DFT results

Calculations on the decomposition Mo((CH₃)₃CN)2(N(CH₃)₂)2(a) → Mo((CH₃)₃CN)2(N(CH₃)₂)(a) + N(CH₃)₂(a) on pre-covered Mo(110), 5.7 CH₃ nm⁻² (1.75 nm² of surface per periodic cell) with rev-vdW-DF2 (remark: this method missed its lab check on clean surfaces' barriers; the saddle has no imaginary mode on a rigid slab; getting through the layer probably has a higher barrier; it binds differently on the clean surface) yield an energy of the transition state less that on the clean surface, both relative to the gas of 3.69 eV.
With rev-vdW-DF2, we obtain for the reaction CH3CH(CH3)OH* → CH3CH(CH3)O* + H* on Ru(0001) precovered with 2.5 acac per nm² (1.59 nm² cell, acac: acetylacetonate) (remark: this method missed its lab check on clean surfaces' barriers; the barrier may be too high, as the path starts above the reactants' lowest state; the clean surface's cell may differ in width) an energy of the transition state less that on the clean surface, both relative to the gas of 0.25 eV.